crystal & system & method & remark & result \\
\hline
Mg replacing Ti at the (131) twin boundary of C54-type TiSi2 & 1.37 solute atoms per nm², with a the shortest axis and c the longest & r²SCAN + Landauer transport & this method missed its lab check on pure metals' clean boundaries; may not be converged & specific resistance added to the clean boundary's 0.030 fΩ m²; specific resistance 1.97 fΩ m²; mean electron reflection probability 55.2 %; Landauer conductance per area 0.2796 ×10¹⁵ S/m² \\
SiH3N(CH3)2* dissociation to SiH2N(CH3)2* and H* on the Co/Si-terminated CoSi(100) surface at a preadsorbed PF3 coverage of 4.3 nm⁻² & 1.17 nm² cell & harmonic transition-state theory on rev-vdW-DF2 & this method missed its lab check on clean surfaces' barriers; may be too fast, as any rise to the separated fragments isn't counted & log10 of the reaction probability per collision from the gas (300 °C, if the layer doesn't block it) 0.0 \\
amorphous SiO2 carrying 2.1 O-bound trimethylsilyl groups and 2.1 OH on each square nanometer & etch step (*O)3Si(OSi(CH3)3) + HF(g) + NH3(g) → (*O)3SiF + NH3(g) + Si(CH3)3(OH)(g) (HF replacing OSi(CH3)3, with NH3 as the proton's relay), at the Si that starts bonded to O at 1.59, O at 1.61, O at 1.65 and O at 1.65 Å, whose 1.59 Å bond breaks, 1.45 nm² cell & r²SCAN+rVV10 & one patch of a glass that a learned potential made; one site of one small amorphous model & zero-point correction to the co-adsorption energy of both molecules before reaction 0.16 eV; zero-point correction to the reaction energy (from the separated reactants to the separated products) 0.07 eV \\
gaseous MgF(NH2) & name: amidofluoromagnesium & binary-encounter-Bethe (BEB) theory on G0W0 levels//ωB97X-D3(BJ) & not checked against measurements & total electron-impact ionization cross section at 10 eV 0.0982 Å²; total electron-impact ionization cross section at 12 eV 0.391 Å²; total electron-impact ionization cross section at 15 eV 1.05 Å²; total electron-impact ionization cross section at 20 eV 2.52 Å²; total electron-impact ionization cross section at 30 eV 4.48 Å²; total electron-impact ionization cross section at 50 eV 6.17 Å² \\